| crystal | system | functional | remark | apparent activation energy relative to the separated reactants [eV] |
|---|---|---|---|---|
| bare Cu(111) | reaction [C5H7O2]* + Hf(NMe2)4 → NMe2* + [C5H7O2]Hf(NMe2)3* (Hf(NMe2)4 = tetrakis(dimethylamido)hafnium) at a full inhibitor layer of acetylacetone (enol) (bound by Hacac → C5H7O2* + ½ H2; 2.7 per nm²), 1.48 nm² cell | optB88-vdW//r²SCAN+rVV10 | not checked against measurements; an unconfirmed saddle | -0.79 |